crystal  space group  functional  V/N [A^3/atom]
Cs2ZrI6  Fm-3m  BLYP  52.2
tetragonal BaMn2Bi2  I4/mmm  optB88-vdW  28.6